{"formula": "gas-phase abstraction Rh(C2H4)2(acac) + H → Rh(CH3C(O)CHC(CH2)O)(C2H4)2 + H2", "case": "acac: acetylacetonate", "xc": "transition-state theory with Eckart tunneling on ωB97M-V//ωB97X-D3(BJ)", "remark": "not checked against measurements", "log₁₀ of the rate coefficient in cm³ molecule⁻¹ s⁻¹ at 100 °C in the high-pressure limit": -14.5, "log₁₀ of the rate coefficient in cm³ molecule⁻¹ s⁻¹ at 200 °C in the high-pressure limit": -13.7, "log₁₀ of the rate coefficient in cm³ molecule⁻¹ s⁻¹ at 300 °C in the high-pressure limit": -13.1, "log₁₀ of the rate coefficient in cm³ molecule⁻¹ s⁻¹ at 400 °C in the high-pressure limit": -12.7}
{"formula": "RhH(CO)₃ + H₂ → RhH₃(CO)₃ (gas phase, oxidative addition)", "xc": "transition-state theory with Eckart tunneling on PW6B95-D3(BJ)//ωB97X-D3(BJ)", "remark": "the same calculation in ωB97M-V missed its lab check on rates; a lower saddle may exist; overstated, as the saddle lies below the reactants; may be far slower at low pressure", "log₁₀ of the rate coefficient in cm³ molecule⁻¹ s⁻¹ at 100 °C in the high-pressure limit": -15.4, "log₁₀ of the rate coefficient in cm³ molecule⁻¹ s⁻¹ at 200 °C in the high-pressure limit": -14.7, "log₁₀ of the rate coefficient in cm³ molecule⁻¹ s⁻¹ at 300 °C in the high-pressure limit": -14.2, "log₁₀ of the rate coefficient in cm³ molecule⁻¹ s⁻¹ at 400 °C in the high-pressure limit": -13.9}
{"formula": "protonolysis reaction GeH₄(g) + HCl(g) → GeH₃Cl(g) + H₂(g)", "xc": "transition-state theory with Eckart tunneling on CCSD(T)//ωB97X-D3(BJ)", "remark": "the same calculation in ωB97M-V missed its lab check on rates; its basis overbinds saddles with such heavy atoms, so the barrier is probably too low", "log₁₀ of the rate coefficient in cm³ molecule⁻¹ s⁻¹ at 100 °C in the high-pressure limit": -37.1, "log₁₀ of the rate coefficient in cm³ molecule⁻¹ s⁻¹ at 200 °C in the high-pressure limit": -31.7, "log₁₀ of the rate coefficient in cm³ molecule⁻¹ s⁻¹ at 300 °C in the high-pressure limit": -28.1, "log₁₀ of the rate coefficient in cm³ molecule⁻¹ s⁻¹ at 400 °C in the high-pressure limit": -25.6}
{"formula": "gas-phase reaction Hf(CH3)2Cp2 + SiH(OSiH3)3 → HfH(CH3)Cp2 + Si(CH3)(OSiH3)3", "case": "second reactant: a molecular model of a hydride; surface modeled: silica", "xc": "transition-state theory with Eckart tunneling on r2SCAN-D4//ωB97X-D3(BJ)", "remark": "not checked against measurements", "log₁₀ of the rate coefficient in cm³ molecule⁻¹ s⁻¹ at 100 °C in the high-pressure limit": -27.8, "log₁₀ of the rate coefficient in cm³ molecule⁻¹ s⁻¹ at 200 °C in the high-pressure limit": -25.6, "log₁₀ of the rate coefficient in cm³ molecule⁻¹ s⁻¹ at 300 °C in the high-pressure limit": -24.2, "log₁₀ of the rate coefficient in cm³ molecule⁻¹ s⁻¹ at 400 °C in the high-pressure limit": -23.2}
{"formula": "vapor-phase conversion of Zn(CH₃)₂ and OH into Zn(CH₂)(CH₃) and H₂O by an abstraction mechanism", "xc": "transition-state theory with Eckart tunneling on r2SCAN-D4//ωB97X-D3(BJ)", "remark": "overstated, as the saddle lies below the reactants", "log₁₀ of the rate coefficient in cm³ molecule⁻¹ s⁻¹ at 100 °C in the high-pressure limit": -9.2, "log₁₀ of the rate coefficient in cm³ molecule⁻¹ s⁻¹ at 200 °C in the high-pressure limit": -9.2, "log₁₀ of the rate coefficient in cm³ molecule⁻¹ s⁻¹ at 300 °C in the high-pressure limit": -9.2, "log₁₀ of the rate coefficient in cm³ molecule⁻¹ s⁻¹ at 400 °C in the high-pressure limit": -9.3}
{"formula": "the gas-phase silylation RhH(CO)4 + SiH4 → Rh(SiH3)(CO)4 + H2", "xc": "transition-state theory with Eckart tunneling on PBE0-D3(BJ)//ωB97X-D3(BJ)", "remark": "not checked against measurements", "log₁₀ of the rate coefficient in cm³ molecule⁻¹ s⁻¹ at 100 °C in the high-pressure limit": -40.7, "log₁₀ of the rate coefficient in cm³ molecule⁻¹ s⁻¹ at 200 °C in the high-pressure limit": -34.9, "log₁₀ of the rate coefficient in cm³ molecule⁻¹ s⁻¹ at 300 °C in the high-pressure limit": -31.1, "log₁₀ of the rate coefficient in cm³ molecule⁻¹ s⁻¹ at 400 °C in the high-pressure limit": -28.4}
{"formula": "bimolecular gas-phase exchange SiH₂I₂ + SiH₃N(CH₃)₂ → SiHI₂N(CH₃)₂ + SiH₄", "xc": "transition-state theory with Eckart tunneling on PW6B95-D3(BJ)//ωB97X-D3(BJ)", "remark": "not checked against measurements; part of the path wasn't followed, so the barrier may be higher", "log₁₀ of the rate coefficient in cm³ molecule⁻¹ s⁻¹ at 100 °C in the high-pressure limit": -25.6, "log₁₀ of the rate coefficient in cm³ molecule⁻¹ s⁻¹ at 200 °C in the high-pressure limit": -23.6, "log₁₀ of the rate coefficient in cm³ molecule⁻¹ s⁻¹ at 300 °C in the high-pressure limit": -22.3, "log₁₀ of the rate coefficient in cm³ molecule⁻¹ s⁻¹ at 400 °C in the high-pressure limit": -21.3}
{"formula": "gas-phase silylation reaction Zn(C₂H₅)₂ + Si₂H₆ → Zn(C₂H₅)(SiH₃) + SiH₃CH₂CH₃", "xc": "transition-state theory with Eckart tunneling on r2SCAN-D4//ωB97X-D3(BJ)", "remark": "not checked against measurements", "log₁₀ of the rate coefficient in cm³ molecule⁻¹ s⁻¹ at 100 °C in the high-pressure limit": -31.5, "log₁₀ of the rate coefficient in cm³ molecule⁻¹ s⁻¹ at 200 °C in the high-pressure limit": -28.0, "log₁₀ of the rate coefficient in cm³ molecule⁻¹ s⁻¹ at 300 °C in the high-pressure limit": -25.7, "log₁₀ of the rate coefficient in cm³ molecule⁻¹ s⁻¹ at 400 °C in the high-pressure limit": -24.0}
{"formula": "gas-phase reaction MoO2Cl2 + C6H5OH → MoO(OC6H5)(OH)Cl2", "case": "second reactant: a molecular model of a phenolic hydroxyl; surface modeled: an oxidised carbon mask, or a resist", "xc": "transition-state theory with Eckart tunneling on r2SCAN-D4//ωB97X-D3(BJ)", "remark": "not checked against measurements", "log₁₀ of the rate coefficient in cm³ molecule⁻¹ s⁻¹ at 100 °C in the high-pressure limit": -22.5, "log₁₀ of the rate coefficient in cm³ molecule⁻¹ s⁻¹ at 200 °C in the high-pressure limit": -21.2, "log₁₀ of the rate coefficient in cm³ molecule⁻¹ s⁻¹ at 300 °C in the high-pressure limit": -20.3, "log₁₀ of the rate coefficient in cm³ molecule⁻¹ s⁻¹ at 400 °C in the high-pressure limit": -19.6}
{"formula": "bimolecular gas-phase exchange WBr₅ + Si₂H₆ → WHBr₄ + SiH₃SiH₂Br", "xc": "transition-state theory with Eckart tunneling on PBE0-D3(BJ)//ωB97X-D3(BJ)", "remark": "not checked against measurements; strong spin-orbit coupling is left out", "log₁₀ of the rate coefficient in cm³ molecule⁻¹ s⁻¹ at 100 °C in the high-pressure limit": -20.6, "log₁₀ of the rate coefficient in cm³ molecule⁻¹ s⁻¹ at 200 °C in the high-pressure limit": -19.4, "log₁₀ of the rate coefficient in cm³ molecule⁻¹ s⁻¹ at 300 °C in the high-pressure limit": -18.7, "log₁₀ of the rate coefficient in cm³ molecule⁻¹ s⁻¹ at 400 °C in the high-pressure limit": -18.1}
{"formula": "vapor-phase conversion of ScBr₃ and SiH₃ into ScBr₂ and SiH₃Br by an abstraction mechanism", "xc": "transition-state theory with Eckart tunneling on PW6B95-D3(BJ)//ωB97X-D3(BJ)", "remark": "not checked against measurements; in ωB97M-V at 300 °C it's limited by the products' separation, so only an upper bound; overstated, as the saddle lies below the reactants", "log₁₀ of the rate coefficient in cm³ molecule⁻¹ s⁻¹ at 100 °C in the high-pressure limit": -15.0, "log₁₀ of the rate coefficient in cm³ molecule⁻¹ s⁻¹ at 200 °C in the high-pressure limit": -13.9, "log₁₀ of the rate coefficient in cm³ molecule⁻¹ s⁻¹ at 300 °C in the high-pressure limit": -13.1, "log₁₀ of the rate coefficient in cm³ molecule⁻¹ s⁻¹ at 400 °C in the high-pressure limit": -12.5}
{"formula": "the gas-phase ligand exchange HfCl4 + SiH2I2 → HfCl3I + SiH2ClI", "xc": "transition-state theory with Eckart tunneling on PBE0-D3(BJ)//ωB97X-D3(BJ)", "remark": "not checked against measurements", "log₁₀ of the rate coefficient in cm³ molecule⁻¹ s⁻¹ at 100 °C in the high-pressure limit": -25.1, "log₁₀ of the rate coefficient in cm³ molecule⁻¹ s⁻¹ at 200 °C in the high-pressure limit": -22.9, "log₁₀ of the rate coefficient in cm³ molecule⁻¹ s⁻¹ at 300 °C in the high-pressure limit": -21.5, "log₁₀ of the rate coefficient in cm³ molecule⁻¹ s⁻¹ at 400 °C in the high-pressure limit": -20.5}
{"formula": "the gas-phase reaction Ru(EtCp)(dmpd) + Si(OH)(NH2)3 → Ru(OSi(NH2)3)(EtCp) + Hdmpd", "case": "second reactant: a molecular model of a silanol on nitride; surface modeled: silicon nitride; Hdmpd: 2,4-dimethyl-1,3-pentadiene, dmpd: 2,4-dimethylpentadienyl", "xc": "transition-state theory with Eckart tunneling on r2SCAN-D4//ωB97X-D3(BJ)", "remark": "not checked against measurements; part of the path wasn't followed, so the barrier may be higher", "log₁₀ of the rate coefficient in cm³ molecule⁻¹ s⁻¹ at 100 °C in the high-pressure limit": -24.5, "log₁₀ of the rate coefficient in cm³ molecule⁻¹ s⁻¹ at 200 °C in the high-pressure limit": -22.6, "log₁₀ of the rate coefficient in cm³ molecule⁻¹ s⁻¹ at 300 °C in the high-pressure limit": -21.5, "log₁₀ of the rate coefficient in cm³ molecule⁻¹ s⁻¹ at 400 °C in the high-pressure limit": -20.8}
{"formula": "the gas-phase reaction MoO2Br2 + SiH3OSiOSiH3 → MoO2(SiBr(OSiH3)2)Br", "case": "second reactant: a molecular model of a twofold Si, which is a silylene; surface modeled: silica", "xc": "transition-state theory with Eckart tunneling on PBE0-D3(BJ)//ωB97X-D3(BJ)", "remark": "not checked against measurements; in ωB97M-V at 300 °C it's limited by collisions, so only an upper bound; overstated, as the saddle lies below the reactants", "log₁₀ of the rate coefficient in cm³ molecule⁻¹ s⁻¹ at 100 °C in the high-pressure limit": -9.6, "log₁₀ of the rate coefficient in cm³ molecule⁻¹ s⁻¹ at 200 °C in the high-pressure limit": -9.6, "log₁₀ of the rate coefficient in cm³ molecule⁻¹ s⁻¹ at 300 °C in the high-pressure limit": -9.5, "log₁₀ of the rate coefficient in cm³ molecule⁻¹ s⁻¹ at 400 °C in the high-pressure limit": -9.5}
{"formula": "protonolysis reaction Co(CH₂CHCH₂)(CO)₃(g) + HCl(g) → CoCl(CO)₃(g) + CH₃CHCH₂(g)", "xc": "transition-state theory with Eckart tunneling on PBE0-D3(BJ)//ωB97X-D3(BJ)", "remark": "the same calculation in ωB97M-V missed its lab check on rates; needs a change of spin, so may be far slower", "log10 k (k in cm³ molecule⁻¹ s⁻¹, 100 °C, triplet path, high-pressure limit)": -20.8, "log10 k (k in cm³ molecule⁻¹ s⁻¹, 200 °C, triplet path, high-pressure limit)": -18.8, "log10 k (k in cm³ molecule⁻¹ s⁻¹, 300 °C, triplet path, high-pressure limit)": -17.4, "log10 k (k in cm³ molecule⁻¹ s⁻¹, 400 °C, triplet path, high-pressure limit)": -16.4}
{"formula": "bimolecular gas-phase exchange SiH(CH₃)₃ + Zn(C₂H₅)₂ → Si(CH₂CH₃)(CH₃)₃ + ZnH(C₂H₅)", "xc": "transition-state theory with Eckart tunneling on ωB97M-V//ωB97X-D3(BJ)", "remark": "not checked against measurements", "log₁₀ of the rate coefficient in cm³ molecule⁻¹ s⁻¹ at 100 °C in the high-pressure limit": -35.6, "log₁₀ of the rate coefficient in cm³ molecule⁻¹ s⁻¹ at 200 °C in the high-pressure limit": -31.4, "log₁₀ of the rate coefficient in cm³ molecule⁻¹ s⁻¹ at 300 °C in the high-pressure limit": -28.6, "log₁₀ of the rate coefficient in cm³ molecule⁻¹ s⁻¹ at 400 °C in the high-pressure limit": -26.6}